Calculated properties

With r²SCAN, we obtain for an O atom (bonded to 2 Ga and 1 Zn; 3.63 Å from the defect) at interstitial H (charge -1; as a hydroxyl; nearest metals In at 2.5 Å, Zn at 2.6 Å, In at 2.7 Å, In at 2.7 Å and Zn at 2.8 Å) in amorphous InGaZnO_x (In/Ga/Zn molar ratio 1/2/1) (remark: not checked against measurements; a learned potential made the glass; it may ionize in a larger cell; metals trap two of the electrons, and in HSE06 such forms are almost never as stable as charge +1; includes a lasting rearrangement of the glass; without the cell's charged background, about 0.2 eV higher per unit of positive charge; with the core hole its sign may differ) an initial-state oxygen 1s core-electron binding energy minus its mean value in the film without defects of 0.23 eV and an initial-state chemical shift of the O 1s XPS binding energy from the same atom's defect-free value of 0.00 eV. Calculations on Ca diffusion along the coincidence interface of Rh(111) with Al-terminated α-Al2O3(0001) (matched at 3:1 surface cells, rotated by 30°, Al2O3 strained by -2.2% and -2.2%) with r²SCAN (remark: this method missed its lab check; an idealized interface; the cell's two interfaces act on each other across the thin layer) yield a Q along [1̄01] (formation + migration) of 2.32 eV, a Q along [12̄1] (formation + migration) of 2.32 eV, an activation energy in the easiest direction minus the bulk value of -0.84 eV and a difference between grain-boundary and bulk activation energies plus segregation energy (lowest-barrier direction) of -3.01 eV. Calculations on the Ag(111)/Pca2_1-ZrO₂(111)/Ag(111) junction in short circuit (6-cation-layer monodomain film, abrupt interfaces, face-centered cubic silver strained to match, cubic fluorite as the polarization reference) with r2SCAN+rVV10 (remark: not checked against measurements) yield a mean bulk cation–anion polar displacement along the out-of-plane direction of 0.17 angstrom. With DD-PBE0 on HSE06 geometries, we obtain for Mg on Al's site next to Mg on Al's site in wurtzite AlN (P63mc) (charge -1, spin 1/2, about Cs symmetry, nucleus: Al with 4 N at 1.86 to 1.89 Å, 1.86 Å from the atom with the most spin, mean of 2 alike) (remark: the isotropic part lacks core polarization) a ²⁷Al isotropic hyperfine coupling constant of -26.0 MHz and a b(²⁷Al) = (A∥ − A_iso)/2 of 0.72 MHz. With optB88-vdW//rev-vdW-DF2, we obtain for the WSi₂(112) surface reaction SiF₄* → SiF₃* + F* (tetragonal structure, Si-terminated slab, 14.5 at./nm² of preadsorbed Si) (simulation cell of 1.24 nm² in the surface plane) (remark: the same calculation in rev-vdW-DF2 missed its lab check on clean surfaces' barriers; an adsorbed state may be short-lived; the barrier may be far too high, as the path may not begin at the reactant's lowest pose; the search may have missed a lower arrangement of the layer; DFT didn't follow the whole path) an activation barrier relative to the adsorbed reactant of 0.68 eV. With B3LYP-D4/C-PCM, we obtain for the aqueous oxidation of the Si-P bond of Si(OH)3-PH2 (a cluster model of phosphorus-doped silicon) by peracetic acid (3 additional explicit water molecules, 1 M etchant, stepwise oxidation) (remark: this method missed its lab check; B3LYP-D4 and ωB97M-V disagree, so the saddle may be misplaced) a free energy difference at 25 °C between the two points that fix the ωB97M-V barrier (upper minus lower) of 51.1 kJ/mol. Calculations on the Mg_In defect in cubic InAl₃As₄ (No. 215) (ordered alloy, at the chemical-potential limit that minimizes the defect formation energy, μ_Mg = -1.28 eV and μ_In = -0.72 eV referenced to the elements) with r2SCAN with HSE06 band edges + a hydrogenic model with r2SCAN's band mass (remark: not checked against measurements) yield a formation energy in the 0 charge state with the Fermi level at the valence band maximum of 1.23 eV. Calculations on an N atom (in C2H6N; bonded to 2 C, and to P of the surface) of reacted Sn(NMe2)4 (split into C6H18N3Sn (on In) and C2H6N (on P)) on pristine InP (110) facet (adsorbate coverage of 0.68 per nm²) with r2SCAN on r2SCAN+rVV10 geometries (remark: other products may be lower) yield a Q_Bader of N (ground state) of -1.51 e, a Bader charge of N with the core hole (hole charge included) of -1.33 e and a ΔN_Bader of the adsorbate (core-hole state minus ground state, overestimates charge transfer) of 0.26. Calculations on NiCp2 adsorbed on Al-terminated Ni2Al3(10-11) with rev-vdW-DF2 (remark: this method missed its lab check on binding energies) yield an adsorption free energy in the harmonic approximation at 200 °C and 10 Pa of -0.51 eV, an adsorption free energy in the harmonic approximation at 300 °C and 10 Pa of -0.22 eV and an adsorption free energy in the harmonic approximation at 400 °C and 10 Pa of 0.07 eV. Calculations on an O atom (of a hydroxyl; neighbours Zn at 1.98 Å (which has 4 O), In at 2.23 Å (6 O); H at 0.980 Å; 0.98 Å from the defect) at interstitial H (charge -1; as a hydroxyl; nearest metals Zn at 2.4 Å, Zn at 2.5 Å, In at 2.7 Å, In at 3.0 Å and Zn at 3.1 Å) in amorphous InGaZnO_x (In/Ga/Zn molar ratio 5/1/3) with HSE06 on r2SCAN geometries (remark: such values missed their lab check; a learned potential made the glass; it may ionize in a larger cell; metals trap two of the electrons, and in HSE06 such forms are almost never as stable as charge +1) yield a ¹⁷O quadrupolar coupling constant C_Q of -6.08 MHz and an EFG tensor asymmetry of 0.29. With r2SCAN with half a core hole, we obtain for an O atom (neighbours Ga at 1.83 Å (which has 4 O), Ga at 1.88 Å (4 O), Ga at 1.92 Å (4 O); 2.42 Å from the defect) at an O vacancy (charge +2; the missing O was bonded to 3 Ga; nearest metals Ga at 2.2 Å, Ga at 2.6 Å, Ga at 2.9 Å, Ga at 3.1 Å and Ga at 3.1 Å) in In-Ga-O in the amorphous phase (In:Ga at. ratio 1:5) (convolved with a 1 eV broadening function, energies calibrated on the observed peak of ZnO) (remark: such values missed their lab check; a learned potential made the glass) an oxygen K-edge photoabsorption onset (defined by σ reaching 0.25 Mb) of 533.07 eV, a center of mass of the O K-edge XAS spectrum between 528 and 548 eV of 539.27 eV, an O K-edge NEXAFS peak position (1st of 3) of 537.5 eV, an energy of the 2nd of 3 peaks in the O K-edge XANES of 538.9 eV and an energy of the 3rd of 3 peaks in the O K-edge XAS spectrum of 543.0 eV. Calculations on the reaction SiH4(g) → SiH3* + H* (dissociative adsorption) at two top atoms that face each other across a trough (bare Si and bare Si) on H/Si(110) surface, H-covered everywhere but the reaction site (1.25 nm² slab cell) with transition-state theory on RPBE//r2SCAN+rVV10 (remark: r2SCAN+rVV10 missed its lab check on barriers; a barrierless path may exist) yield a lg(r/s⁻¹) per free surface site, gas → TS, 1 Torr, 400 °C of 0.7, a lg(r/s⁻¹) per free surface site, gas → TS, 1 Torr, 600 °C of 1.5, a lg(r/s⁻¹) per free surface site, gas → TS, 1 Torr, 800 °C of 2.0 and a lg(r/s⁻¹) per free surface site, gas → TS, 1 Torr, 1000 °C of 2.4. With r2SCAN molecular dynamics, we obtain for the recoil ejection of Cl from the surface of initially bare α-quartz SiO2(0001), closed by siloxane bridges, then modified (added HCl: 0.7 per nm²) (kick along the outward normal to the Cl atom, which has 1 Cl-Si bond to the surface and is outermost, 1.44 nm² cell at 0 K) (remark: not checked against measurements; from the kinematics of one elastic head-on hit from behind, so not a sputtering threshold) a min. He ion impact energy for threshold recoil of 16.4 eV, a min. Ne ion impact energy for threshold recoil of 6.47 eV, a min. Ar ion impact energy for threshold recoil of 6.01 eV, a min. Kr ion impact energy for threshold recoil of 7.16 eV, a min. Xe ion impact energy for threshold recoil of 8.94 eV and a critical electron-beam energy for recoil ejection of 89.0 keV. With PBE0-D3(BJ) on r2SCAN+rVV10 geometries, we obtain for one NO molecule in amorphous As2Se3 (at one cell's lowest site, centred 3.03 Å from the nearest atom of the undisturbed glass, closest contact N to As 2.83 Å) (remark: not checked against measurements; a learned potential made the glass; the search can miss sites where the gas takes an electron or reacts) an E(host + dissolved gas) − E(host) − E(free gas) of -0.21 eV. Calculations on gaseous MnCp(CO)2(NH3)⁻ (doublet, in loosely held pieces, anion of: amminedicarbonyl(cyclopentadienyl)manganese) with r2SCAN-D4//ωB97X-D3(BJ) (remark: the quartet is spin-contaminated, so the true gap may differ much) yield a quartet-state electronic energy with respect to the doublet state of 1.06 eV. With ωB97X-D3(BJ), we obtain for the reactant complex (RC) for the ligand-exchange reaction SiH₃I + AlH₃ → SiH₄ + AlH₂I in the gas phase (singlet spin state) a d(Al–I) for the bond formed by the reaction of 2.82 angstrom and an Al-I MBO (bond formed on reaction) of 0.36. With HSE06 on r2SCAN geometries, we obtain for the O atom (of those within 4 Å) whose 1s level changes most at interstitial H (charge -1) in Ga-Zn-O in the amorphous phase (Ga:Zn at. ratio 5:1) (remark: such values missed their lab check; a learned potential made the glass; some sites include a lasting rearrangement of the glass; most sites probably have a lower form) an unsigned ¹⁷O QCC (C_Q), avg. of 32 sites of 5.02 MHz, a minimum absolute nuclear quadrupole coupling constant C_Q of oxygen-17 among 32 sites of 2.62 MHz, a ¹⁷O NMR quadrupolar coupling magnitude abs(C_Q), highest of 32 sites of 6.53 MHz, a ¹⁷O NQCC (C_Q) magnitude scatter (1σ, N = 32 sites) of 1.13 MHz, a mean magnitude of the ¹⁷O quadrupolar coupling constant C_Q over the 8 sites coordinated by 2 Ga and 1 Zn of 5.37 MHz and an average of abs(C_Q) for oxygen-17 over the 18 sites where it is bound to 3 Ga of 5.32 MHz. With r²SCAN, we obtain for cleavage through a sheet of P on Ir sites in the (111) plane of Ir (Fm-3m) (3.91 P per nm² or 1 per 4 primitive cells of the plane, neutral cell, cut between atomic planes 2.22 Å apart) an energy per unit area to pull the two halves far apart without relaxation of 4.286 J m⁻². With r2SCAN+rVV10//rev-vdW-DF2, we obtain for the reaction Cu(Me-amd)* → Cu* + Me-amd* on Al-terminated θ-CuAl2(001) precovered with 21.9 Cu per nm² (1.46 nm² cell, Me-amd: N,N'-dimethylacetamidinate) (remark: the same calculation in rev-vdW-DF2 missed its lab check on clean surfaces' barriers; the layer has a lower arrangement that the search missed; the barrier may be too high, as the path starts above the reactants' lowest state; the surface itself rearranges; counts from the reactant's rearranged layer; the top may be too high, as its layer is in a higher form than the reactant's; the layer is metastable; the clean surface was searched harder than the layer; the clean surface's value is doubtful) a TS energy shift, covered minus clean surface, gas-referenced of -0.20 eV. With r2SCAN on HSE06 geometries, we obtain for the N_Ga defect in GaN (gallium nitride) (charge -2, spin 1, about C1 symmetry, nucleus: Ga with 4 N at 1.84 to 2.01 Å, 2.79 Å from the atom with the most spin) (remark: the state is in doubt; the ground state is unsure; the isotropic part lacks core polarization; in a test radical the isotropic part was over 25% off the all-electron value) a ⁶⁹Ga isotropic hyperfine coupling of -10.5 MHz and an axial hyperfine coupling constant b of ⁶⁹Ga (with A∥ = a + 2b) of 0.65 MHz. Calculations on an In atom (bonded to 6 O; to 5 O without the defect; 2.66 Å from the defect) at interstitial H (charge +1; as a hydroxyl; nearest metals Ga at 2.6 Å, In at 2.7 Å, In at 2.7 Å, Zn at 3.2 Å and Ga at 3.2 Å) in amorphous InGaZnO_x (In/Ga/Zn molar ratio 2/3/1) with r²SCAN (remark: such values missed their lab check, which had only other elements; a learned potential made the glass; includes a lasting rearrangement of the glass) yield a C_Q (e²qQ/h) of ¹¹⁵In of -278 MHz and an EFG tensor asymmetry of 0.81. Calculations on W on Al's site in alpha-Al2O3 (R-3c) (net spin 3 μB at charge 0 and 2 μB at charge -1) with r²SCAN (remark: a lower state was found; such barriers missed their lab check, and real ones can be far lower) yield a classical e⁻ capture barrier (CCD curve crossing, q_initial = 0) of 0.05 eV and a Marcus activation energy for electron capture by the defect in charge state 0 of 0.06 eV. Calculations on an interstitial Cd in porous organosilicate glass (SiCOH) (methyl:Si ratio 2:3) (q = 0, average of the lowest-energy sites of the cells) with r²SCAN (remark: this method missed its lab check; the glass is a bond-switching model) yield a d_min(Cd–X), X = any neighbouring atom of 3.31 angstrom. Calculations on V_Ga near the SiO₂/GaN(11̄00) interface (d = 6.3 Å from interface 1 into GaN, NN: 4 N) with TASK (remark: one site in one model; shallow levels aren't counted; the defect moves or rebonds away from this site) yield a lowest-energy charge state with the Fermi level at the GaN valence band edge of 3 e and a most stable defect charge when the Fermi energy is at the bottom of the GaN conduction band of -3 e. With PBEsol, we obtain for an isolated Mo adatom at the B-type step (triangular microfacet) on Pd(111) (remark: the same calculation in r2SCAN+rVV10 missed its lab check on metal adatoms; the program warned about an electronic state; functionals disagree on its spin; one such structure, met by chance) an adsorption energy from the free atom, once it has entered or rearranged the surface of -7.286 eV. With r2SCAN+rVV10, we obtain for Nb ad-cluster of 2 atoms on Mo(110) (lowest-energy flat-lying configuration) a shortest Nb-Nb distance in the cluster of 2.61 angstrom, a d_min to surface Mo of 2.50 angstrom, an overall charge state of the cluster from Bader charge analysis of 0.47 e, a ms of the cluster (Hirshfeld, net) of 0.0 μ_B and a metal–support adhesion energy of the whole cluster, with the free cluster held in its adsorbed shape (positive if bound) of 10.30 eV. With HSE06 ΔSCF on r2SCAN geometries, we obtain for the Ge_La–F_O complex in hexagonal lanthanum oxide (charge 0, on the O site with 4 La at 2.37 to 2.45 Å, atom: F with 3 La at 2.46 to 2.50 Å, 3 O at 2.81 to 3.09 Å and 1 Ge at 3.05 Å, part of the defect) (remark: such values missed their lab check, which had only other elements) a F 1s XPS chemical shift vs. F on the O site (q = +1) of -0.63 eV. With PW6B95-D3(BJ)//ωB97X-D3(BJ), we obtain for the product complex of the gas-phase abstraction Co(tmeda)Cl2 + OH → Co(CH3N(CH2)CH2CH2N(CH3)CH3)Cl2 + H2O (triplet; tmeda: tetramethylethylenediamine) (remark: not checked against measurements; spin-contaminated) an enthalpy change from the free reactants at 298 K of -187.1 kJ/mol. Calculations on a C atom (bonded to H and 2 C, and to Si of the surface; one of 3 alike) of intact adsorbed aniline on clean NiSi(010) (Pnma setting, b the shortest axis) (adsorbate coverage of 0.89 per nm²) with r2SCAN ΔSCF on r2SCAN+rVV10 geometries (remark: not checked against measurements; the thin slab distorts; the surface is metastable, as it has a lower form) yield a core-level C 1s binding-energy shift (relative to C bonded to H and 2 C in gaseous aniline, a mean over 3 such atoms, after adding the adsorbate-free surface's work function) of -0.40 eV, an initial-state part of the C 1s shift (relative to C bonded to H and 2 C in gaseous aniline, a mean over 3 such atoms, after adding the adsorbate-free surface's work function) of 1.91 eV and a final-state (screening) part of the C 1s shift (relative to C bonded to H and 2 C in gaseous aniline, a mean over 3 such atoms, after adding the adsorbate-free surface's work function) of -2.31 eV. With r2SCAN with HSE06 band edges, we obtain for W on B's site in Al7BN8 (Cm) (an ordered alloy, in the growth that favours it most, with chemical potentials relative to the elements of 0 eV for W and -1.72 eV for B) (remark: the host itself is unstable; the chemical potentials are unsure; an unsure finite-size correction; not checked against measurements) a formation energy in the +3 charge state with the Fermi level at the valence band maximum of -5.76 eV and a formation energy in the -4 charge state with the Fermi level at the valence band maximum of 21.99 eV. With binary-encounter-Bethe (BEB) theory on G0W0 levels//ωB97X-D3(BJ), we obtain for gaseous InCl2(OPh) (name: dichloro(phenoxo)indium) (remark: not checked against measurements) a position of the maximum in the electron ionisation cross-section of 75 eV. With HSE06 on r2SCAN geometries, we obtain for Ge substituting for Si at the C core of a 90° Shockley partial in cubic SiC (silicon carbide) (No. 216) (Burgers vector 1/6⟨112⟩, line along ⟨110⟩, glide plane (111), core structure: glide set, with the double-period reconstruction, one defect per 12.3 Å of line) (remark: the same calculation in r2SCAN missed its lab check in Si) a binding energy to the dislocation in charge state 0 (positive = attractive) of 0.29 eV.